First-principles data

1. Ni9CrSc2 (P4/mmm), ε_[001] = +1%, uniaxial: DFT (r2SCAN) net spin moment 0.08 μ_B/atom